First-principles data

crystal	symmetry	method	hole mass (in the ab plane) [m_e]	hole mass (along c) [m_e]
tetragonal barium cobalt vanadate	I41/acd	r²SCAN+U	23	7.1
tetragonal CsKCaI4	I4mm	r²SCAN+rVV10	3.2	1.5